First-principles data

Formula & System & Theory & Remark & Length of the new H-O bond in the product [Å] & Length of the new Ru-H bond in the product [Å] \\
\hline
methylated amorphous SiO2 (a model of SiOCH), with 2.8 Si-CH3 and 1.4 OH per nm², carrying the product of O-H* + Ru(cymene)(chd) → O-Ru(cymene)(chd·H)* & reaction Ru(cymene)(chd·H)* + H2 → RuH(cymene)(chd·H)* + H* (with that H on an atom that held the fragment), surface cell area 1.45 nm² & r²SCAN+rVV10 & a product has no bond to the surface, and might desorb; one patch of a glass that a learned potential made; other bonds change too; the slab may have a lower form & 0.98 & 1.59 \\